First-principles data

clean Ru(0001), N atom (in C6H18N3Sn; bonded to 2 C and Sn, and to Ru of the surface; one of 2 alike) of reacted Sn(NMe2)4 (split into C6H18N3Sn (on Ru) and C2H6N (on Ru)), surface coverage 0.99 nm⁻² / r2SCAN on r2SCAN+rVV10 geometries (remark: other products may be lower) / Bader effective charge of nitrogen in the ground state: -1.19 e / Bader charge of N with the core hole (hole charge included): -1.18 e / Bader electron gain ΔN of the adsorbate in response to core ionization (overestimates the transferred charge): 0.68
amorphous InGaZnO_x (In/Ga/Zn molar ratio 3/1/2), H atom (neighbours Zn at 1.80 Å (which has 5 O), In at 1.90 Å (4 O); nearest O at 2.68 and 2.69 Å) at an O vacancy holding one H (charge +1; as H on metal; the missing O was bonded to 2 In and 2 Zn; nearest metals Zn at 1.8 Å, In at 2.1 Å, In at 2.5 Å, Zn at 2.6 Å and In at 3.1 Å) / HSE06 on r2SCAN geometries (remark: such values missed their lab check, which had only other elements; a learned potential made the glass) / ²H C_Q: 0.064 MHz / EFG tensor asymmetry: 0.08
gaseous Ti(OH)3, name: trihydroxotitanium / ωB97M-V without VV10//ωB97X-D3(BJ) (remark: not checked against measurements) / rotationally averaged electronic polarisability in the static limit: 7.26 Å^3
Al-substituted m-phase Hf0.5Zr0.5O2 (P21/c) with an Al cation fraction of 12.5% and a compensating O-vacancy fraction of 3.12%, fully relaxed Hf14Zr14Al4O62 supercell, one special quasi-random structure / DFT (r2SCAN) / mean static k value at fixed strain: 18.9 / smallest eigenvalue of the static εr tensor at zero strain change: 16.0 / intermediate principal static dielectric constant at constant strain: 19.6 / largest principal static dielectric constant at fixed strain: 21.0
amorphous HfO2 with 6.7 OH/nm², reaction O-H* + Hf(NMe2)4 → O-Hf(NMe2)3* + HNMe2 (Hf(NMe2)4 = tetrakis(dimethylamido)hafnium) at a full inhibitor layer of acetylacetone (enol) (bound by Hacac + OH* → C5H7O2* + H2O; 3.3 per nm²), 1.19 nm² periodic slab, gas held at 10 Pa / transition-state theory on HSE06-D3(BJ)//r2SCAN+rVV10 (remark: not checked against measurements; a surface atom is drawn up, over an unknown barrier; from a constrained structure, not a true saddle; one patch of a glass that a learned potential made; the top may be a constrained point on the way into the layer; the true top may be higher; with estimated vibrations) / log10 of the first-order rate constant for reaction of the adsorbed species, in s⁻¹, at 250 °C: -12.7
O(2×1)/Mo(110) with threefold-hollow adsorption at θ_O = 0.5, C atom (bonded to 4 C) of intact adsorbed tBuCOOH, surface coverage 0.89 nm⁻² / RPBE ΔSCF on r2SCAN+rVV10 geometries (remark: its lab check passed, but had no case like this; the hole is probably overscreened in this small cell) / Fermi-referenced C 1s XPS binding energy calibrated to a single measured peak: 285.90 eV
alpha-quartz SiO2 (P3221), N on O's site next to interstitial Cu, charge -1, spin 1/2, about C1 symmetry, nucleus: Si with 4 O at 1.65 to 1.74 Å and 1 Cu at 2.31 Å, 2.31 Å from the atom with the most spin / PBEsol on HSE06 geometries (remark: this charge is never the stable one; the isotropic part lacks core polarization) / Fermi-contact hyperfine coupling a for silicon-29: -314 MHz / anisotropic ²⁹Si hyperfine constant b (A∥ = a + 2b): -19.4 MHz
monoclinic HfO2 (P21/c) alloyed with Ti at 6.25% of the metal sites, fully relaxed Hf30Ti2O64 supercell, one special quasi-random structure / DFT-LDA (remark: not checked against measurements) / min(apc, bpc, cpc): 5.031 angstrom / intermediate pseudocubic lattice parameter: 5.124 angstrom / pseudocubic long-axis length: 5.204 angstrom